Simulation summary

crystal; space group; method; computed smallest direct gap [eV]
Pb7S2Se5; R-3m, No. 166; HSE06; 0.894